Computed values

compound, space group, case, functional, result
Ge1 Ru1, P6/mmm, -, GGA-PBEsol, density of states within about 0.2 eV of the Fermi level 1.295 states/eV per atom; shear modulus (Hill average) 34.82 GPa; Young's modulus (Hill average) 98.37 GPa; elastic constant C11 232.7 GPa; elastic constant C12 221.8 GPa; elastic constant C13 116.6 GPa
Au2 Ba1 S3 Se1 Si1, C2, "C2-type order, 40% pairs of dissimilar atoms", r²SCAN, energy relative to the P1 order with 50% unlike pairs -1.044 meV/atom
Ir3Co4, R3m, +1% uniaxial strain along [1-100], HSEsol, magnetic moment 1.24 μB per atom
tetragonal Pt2Si, -, -, HSE, theoretical band gap 0.00 eV